Simulation summary

| crystal | space group | functional | remark | result |
|---|---|---|---|---|
| TiV/amorphous HfO2 | - | r²SCAN with HSE06 band edges | a learned potential made the glass; doubtful | Schottky barrier Φ_p 4.17 eV |
| I4/mmm In(110) on R-3m Bi(01-12), fit 3 | - | r²SCAN+rVV10 | - | ideal work of separation 0.731 J m-2; minimum interfacial distance 3.15 angstrom; V_CPD 0.0630 eV |
| AlTa/amorphous Al2O3 | - | r²SCAN | a learned potential made the glass | workfunction of the detached gate metal 4.24 eV; W_sep (unrelaxed) 1.75 J m-2 |
| bilayer SnO | - | r²SCAN+rVV10 | - | W_sep 0.475 J m-2; shear stiffness 71.6 GPa/nm; interlayer distance between facing atomic planes 2.49 angstrom |
| (10-12)-oriented trigonal Mg2ZnO3 surface | P-3m1, trigonal | r²SCAN | - | surface energy σ 1.00 J m-2 |
| MgTe2(110) [Pa-3]/InP(110) [F-43m] | - | r²SCAN+rVV10 | - | ideal work of separation 0.768 J m-2; minimum interfacial distance 2.49 angstrom; interface dipole -0.117 eV |
| AlP–AlAs heterointerface, strained to GaAs0.5P0.5 (110) | - | HSE06 + spin-orbit coupling | - | barrier height for electrons going from AlP to AlAs 0.140 eV; barrier height for holes going from AlP to AlAs -0.612 eV; calculated E_g(AlP) 2.17 eV; calculated E_g(AlAs) 1.70 eV |
| CaS(100) [Fm-3m]/PdF4(100) [Fdd2] heterointerface | - | r²SCAN+rVV10 with HSE06 band edges | - | barrier height for holes going from CaS to PdF4 1.24 eV; barrier height for electrons going from PdF4 to CaS 1.68 eV |
| SnO on MoSeTe | - | r²SCAN+rVV10 with HSE06 band edges | this method failed a lab check: barrier for holes | barrier height for holes going from MoSeTe to SnO 1.11 eV |
| orthorhombic InB3O6 | Ibam, orthorhombic | r²SCAN | - | E_f -2.32 eV atom⁻¹ |
| AgCu2PS4(010) [Pmn2_1]/PbTiO3(100) [P4mm] | - | r²SCAN+rVV10 | - | ideal work of separation 0.555 J m-2; minimum interfacial distance 1.97 angstrom; interface dipole 0.394 eV |
| P-6m2 NbN(10-10) on P-3m1 CaMg2As2(10-11), fit 2 | - | r²SCAN+rVV10 | this method failed a lab check: work of separation | ideal work of separation 0.836 J m-2 |
| LaScO3(100)/Ni(001) interface | - | r²SCAN+rVV10 | this method failed a lab check: a work of adhesion's change between two substrates | ideal work of separation 1.78 J m-2; W_ad (capped at 2γ_metal) 1.78 J m-2; contact angle (CA) 113 ° |
| CdSe(110) [F-43m]/HfO2(110) [Fm-3m], coincidence cell 2 | - | r²SCAN+rVV10 | - | ideal work of separation 0.690 J m-2; minimum interfacial distance 2.23 angstrom; interface dipole 1.44 eV |
| Hg0.4375Cd0.5625Se0.375Te0.625–InSb0.875P0.125 heterointerface, strained to Cd0.4375Mg0.5625Te (110) | - | HSE06 + spin-orbit coupling | a layer has next to no gap | barrier height for holes going from Hg0.4375Cd0.5625Se0.375Te0.625 to InSb0.875P0.125 -0.506 eV; calculated E_g(Hg0.4375Cd0.5625Se0.375Te0.625) 0.328 eV; calculated E_g(InSb0.875P0.125) -0.00384 eV |
| CrSb(0001) [P6_3/mmc]/Ca2PI(0001) [R-3m] | - | r²SCAN+rVV10 | this method failed a lab check: work of separation | ideal work of separation 0.462 J m-2 |
| amorphous Si0.4Zr0.6O2–GaN interface | - | dielectric-dependent PBE0 | a learned potential made the glass | calculated band-gap energy of the gate insulator 6.73 eV |
| Pt(100) [Fm-3m]/Pd20Te7(01-12) [R-3] | - | r²SCAN+rVV10 | - | ideal work of separation 3.05 J m-2; minimum interfacial distance 2.50 angstrom; V_CPD 1.10 eV |
| Mo5Si3(110) [I4/mcm]/TiSi2(010) [Fddd], coincidence cell 3 | - | r²SCAN+rVV10 | - | ideal work of separation 3.94 J m-2; minimum interfacial distance 2.32 angstrom; V_CPD 0.186 eV |
| CoLu/amorphous Al2O3 | - | r²SCAN | a learned potential made the glass; this method failed a lab check: effective work function on HfO₂ | WF_eff 3.35 eV |
| RuSi(100) [P2_13]/CaO2(001) [I4/mmm] | - | r²SCAN+rVV10 | - | ideal work of separation 3.47 J m-2; minimum interfacial distance 1.65 angstrom; interface dipole 0.503 eV |
| Fm-3m Rh(111) on Fd-3m SrPd2(111) | - | r²SCAN+rVV10 | - | ideal work of separation 2.68 J m-2; minimum interfacial distance 2.69 angstrom; V_CPD 2.24 eV |
| Fm-3m LuN(100) on F-43m GaAs(110) | - | r²SCAN+rVV10 | - | ideal work of separation 0.473 J m-2; minimum interfacial distance 2.99 angstrom; interface dipole -0.397 eV |
| SnTe(110) [Fm-3m]/SnO2(110) [P4_2/mnm], coincidence cell 2 | - | r²SCAN+rVV10 | - | ideal work of separation 0.814 J m-2; minimum interfacial distance 2.12 angstrom; interface dipole -1.27 eV |